Simulation summary

Calculations on Na₂UO₅B (Cmcm, #63) with r2SCAN+U (remark: without LO-TO splitting) yield an ω_max(Γ) of 1317 1/cm.
With r2SCAN, we obtain for RhCuO₂ (P6₃/mmc, #194) (remark: without LO-TO splitting) an ω_max(Γ) of 699 1/cm.
Calculations on AuInSnSe3 (Cmcm) with r2SCAN+rVV10 (remark: without LO-TO splitting) yield an ω_max(Γ) of 224 1/cm.
Calculations on TiMgNd₂O₆ (P2₁/c, #14) with r2SCAN (remark: without LO-TO splitting) yield an ω_max(Γ) of 706 1/cm.
With r2SCAN, we obtain for CuSrSF (P4/nmm, #129) (remark: without LO-TO splitting) an ω_max(Γ) of 328 1/cm.
With r2SCAN, we obtain for Ti₃ZrN₄ (Cmmm, #65) (remark: without LO-TO splitting) an ω_max(Γ) of 617 1/cm.
With r2SCAN+U, we obtain for Ag₂CrO₆P (C2/m, #12) (remark: has imaginary modes; without LO-TO splitting) an ω_max(Γ) of 1052 1/cm.
Calculations on ZnSbAsO6 (P-31c) with r2SCAN (remark: without LO-TO splitting) yield an ω_max(Γ) of 732 1/cm.
Calculations on GaInNiO₄ (Imma, #74) with r2SCAN+U (remark: without LO-TO splitting) yield an ω_max(Γ) of 695 1/cm.
With r2SCAN, we obtain for ZnCdMg₁₄O₁₆ (P4/mmm, #123) (remark: without LO-TO splitting) an ω_max(Γ) of 650 1/cm.
Calculations on PtNiLa₂O₆ (C2/m, #12) with r2SCAN+U (remark: without LO-TO splitting) yield an ω_max(Γ) of 661 1/cm.
With r2SCAN, we obtain for TlV5S8 (Cm) (remark: without LO-TO splitting) an ω_max(Γ) of 402 1/cm.